Calculated properties

Compound, Symmetry, Functional, Result
fergusonite LuNbO₄, -, DFT-r2SCAN, electron density of states mass 4.1 m_e; effective density of conduction states at 300 K 2.1e+20 per cm³; distance to the next conduction band 0.00 eV; hole mass 2.4 m_e; hole density of states mass 3.1 m_e; effective density of valence states at 300 K 1.4e+20 per cm³
IrNi₂O₆Zn, R3, r2SCAN+U, electron density of states mass 2.6 m_e; effective density of conduction states at 300 K 1.1e+20 per cm³; distance to the next conduction band of its spin 0.39 eV; distance to the conduction bottom of the other spin 2.64 eV; hole mass 2.3 m_e; hole density of states mass 4.4 m_e
F₆PbPdRb, Imma, DFT-r2SCAN, electron density of states mass 3.7 m_e; effective density of conduction states at 300 K 1.8e+20 per cm³; distance to the next conduction band of its spin 0.04 eV; hole mass 2.1 m_e; hole density of states mass 3.2 m_e; effective density of valence states at 300 K 1.4e+20 per cm³
C₈H₆N₆O₅, P1̄, r2SCAN+rVV10, electron density of states mass 4.6 m_e; effective density of conduction states at 300 K 2.5e+20 per cm³; distance to the next conduction band 0.13 eV; hole mass 7.9 m_e; hole density of states mass 6.0 m_e; effective density of valence states at 300 K 3.7e+20 per cm³
CuKTe₃U, Cmcm, r2SCAN+rVV10, electron density of states mass 3.4 m_e; effective density of conduction states at 300 K 1.6e+20 per cm³; distance to the next conduction band of its spin 0.12 eV; hole mass 2.9 m_e; hole density of states mass 7.0 m_e; effective density of valence states at 300 K 4.6e+20 per cm³
O₇Sr₂V₂, P1̄, DFT-r2SCAN, electron density of states mass 23 m_e; effective density of conduction states at 300 K 2.7e+21 per cm³; distance to the next conduction band 0.09 eV; hole mass 4.8 m_e; hole density of states mass 6.9 m_e; effective density of valence states at 300 K 4.5e+20 per cm³
Rb6O2Se, P31m, r2SCAN+rVV10, electron density of states mass 0.35 m_e; effective density of conduction states at 300 K 5.2e+18 per cm³; distance to the next conduction band 2.19 eV; hole mass 18 m_e; hole density of states mass 9.8 m_e; effective density of valence states at 300 K 7.7e+20 per cm³
Na3SmTm2Se6, C2/m, r2SCAN+rVV10, electron density of states mass 1.3 m_e; effective density of conduction states at 300 K 3.8e+19 per cm³; distance to the next conduction band 0.47 eV; hole mass 0.76 m_e; hole density of states mass 1.5 m_e; effective density of valence states at 300 K 4.4e+19 per cm³
InNbO₄, Cmcm, DFT-r2SCAN, electron density of states mass 1.1 m_e; effective density of conduction states at 300 K 2.9e+19 per cm³; distance to the next conduction band 1.13 eV; hole mass 1.4 m_e; hole density of states mass 1.6 m_e; effective density of valence states at 300 K 5.1e+19 per cm³
MnO₄W, P2₁/c, r2SCAN+U, electron density of states mass 0.95 m_e; effective density of conduction states at 300 K 2.3e+19 per cm³; distance to the next conduction band of its spin 0.00 eV; hole mass 3.6 m_e; hole density of states mass 6.2 m_e; effective density of valence states at 300 K 3.9e+20 per cm³
Br₅CaK₂Na, Cmc2₁, r2SCAN+rVV10, electron density of states mass 0.39 m_e; effective density of conduction states at 300 K 6.1e+18 per cm³; distance to the next conduction band 0.20 eV; hole mass 9.3 m_e; hole density of states mass 9.3 m_e; effective density of valence states at 300 K 7.2e+20 per cm³
Al2O3, Pbca, DFT-r2SCAN, electron density of states mass 0.40 m_e; effective density of conduction states at 300 K 6.2e+18 per cm³; distance to the next conduction band 0.86 eV; hole mass 2.7 m_e; hole density of states mass 3.3 m_e; effective density of valence states at 300 K 1.5e+20 per cm³
Ho3Ga5O12, Ia-3d, DFT-r2SCAN, electron density of states mass 0.33 m_e; effective density of conduction states at 300 K 4.8e+18 per cm³; distance to the next conduction band 1.26 eV; hole mass 5.5 m_e; hole density of states mass 14 m_e; effective density of valence states at 300 K 1.3e+21 per cm³
Tl2BiAsTe4, P2/m, r2SCAN+rVV10, electron density of states mass 0.12 m_e; effective density of conduction states at 300 K 1.1e+18 per cm³; distance to the next conduction band 0.13 eV; hole mass 0.17 m_e; hole density of states mass 0.42 m_e; effective density of valence states at 300 K 6.7e+18 per cm³
wurtzite GeSi, P6₃mc, DFT-r2SCAN, electron density of states mass 1.8 m_e; effective density of conduction states at 300 K 5.9e+19 per cm³; distance to the next conduction band 0.23 eV; hole mass 0.36 m_e; hole density of states mass 0.57 m_e; effective density of valence states at 300 K 1.1e+19 per cm³
C₁₆H₂₀NiO₁₀, P1̄, r2SCAN+rVV10, electron density of states mass 2.1 m_e; effective density of conduction states at 300 K 7.7e+19 per cm³; distance to the next conduction band of its spin 0.14 eV; distance to the conduction bottom of the other spin 0.00 eV; hole mass 5.5 m_e; hole density of states mass 5.1 m_e
K₂O₈RbTbV₂, P3̄m1, DFT-r2SCAN, electron density of states mass 2.6 m_e; effective density of conduction states at 300 K 1.1e+20 per cm³; distance to the next conduction band 0.00 eV; hole mass 3.7 m_e; hole density of states mass 10 m_e; effective density of valence states at 300 K 8.2e+20 per cm³
O₁₁SrV₆, P2₁/m, r2SCAN+U, electron density of states mass 3.4 m_e; effective density of conduction states at 300 K 1.6e+20 per cm³; distance to the next conduction band of its spin 0.00 eV; distance to the conduction bottom of the other spin 0.73 eV; hole mass 4.4 m_e; hole density of states mass 3.0 m_e
BaLa4Co5O15, P-1, r2SCAN+U, electron density of states mass 2.5 m_e; effective density of conduction states at 300 K 9.7e+19 per cm³; distance to the next conduction band of its spin 0.08 eV; distance to the conduction bottom of the other spin 0.71 eV; hole mass 0.91 m_e; hole density of states mass 0.82 m_e
Cs₂HfO₁₂U₃, R3̄m, DFT-r2SCAN, electron density of states mass 15 m_e; effective density of conduction states at 300 K 1.5e+21 per cm³; distance to the next conduction band 0.01 eV; hole mass 2.2 m_e; hole density of states mass 5.0 m_e; effective density of valence states at 300 K 2.8e+20 per cm³
Rb2LiCrO4, Fddd, r2SCAN+U, electron density of states mass 9.2 m_e; effective density of conduction states at 300 K 7e+20 per cm³; distance to the next conduction band of its spin 0.00 eV; hole density of states mass 21 m_e; effective density of valence states at 300 K 2.5e+21 per cm³; distance to the next valence band of its spin 0.00 eV
Na6(PF6)F6, P-1, DFT-r2SCAN, electron density of states mass 26 m_e; effective density of conduction states at 300 K 3.3e+21 per cm³; hole density of states mass 28 m_e; effective density of valence states at 300 K 3.7e+21 per cm³; distance to the next valence band of its spin 0.00 eV
C₃H₈N₄O₂, P2₁/c, r2SCAN+rVV10, electron density of states mass 9.2 m_e; effective density of conduction states at 300 K 7e+20 per cm³; distance to the next conduction band 0.00 eV; hole mass 4.1 m_e; hole density of states mass 5.7 m_e; effective density of valence states at 300 K 3.4e+20 per cm³
BaN₄Pa₂, Fd3̄m, DFT-r2SCAN, electron density of states mass 2.2 m_e; effective density of conduction states at 300 K 8.3e+19 per cm³; distance to the next conduction band 0.00 eV; hole mass 1.6 m_e; hole density of states mass 3.1 m_e; effective density of valence states at 300 K 1.4e+20 per cm³